AlH(EtCp) adsorbed on Al/Ru-terminated RuAl(110)
functional: rev-vdW-DF2
remark: an adsorbate's ring lies on the surface, and has nearly left its metal; some starts fell apart, so it may be short-lived
shortest bond from adsorbate Al to surface Ru: 2.44 Å
shortest bond from adsorbate Al to surface Al: 2.57 Å
shortest bond from adsorbate C to surface Ru: 2.23 Å
shortest bond from adsorbate H to surface Ru: 1.69 Å
longest C-C bond length within the adsorbate: 1.54 Å
Al-C bond length within the adsorbate: 2.06 Å